First-principles data

Within r2SCAN+rVV10, a shorted capacitor of tetragonal (P4mm) PbTiO3 (001) between RuO2-ended SrRuO3(001) electrodes (17 cation planes thick, ending in PbO, cubic perovskite SrRuO3 strained to fit the film, abrupt single-domain model, with La in place of all the outermost cations at its top interface, polarized away from the top interface, reached by spontaneous reversal from the opposite polarity, at the interface that the polarization points away from) (remark: not checked against measurements; the film reconstructed here) is found to have an areal density of contacts between oxygen in the film and ruthenium in the electrode of 6.6 per nm², a length of the shortest contact between oxygen in the film and ruthenium in the electrode of 1.99 angstrom, a ⟨d⟩ of O(film)–Ru(electrode) contacts of 1.99 angstrom, an areal density of contacts between lanthanum in the film and oxygen in the electrode of 26.6 per nm², a length of the shortest contact between lanthanum in the film and oxygen in the electrode of 2.75 angstrom and a ⟨d⟩ of La(film)–O(electrode) contacts of 2.75 angstrom.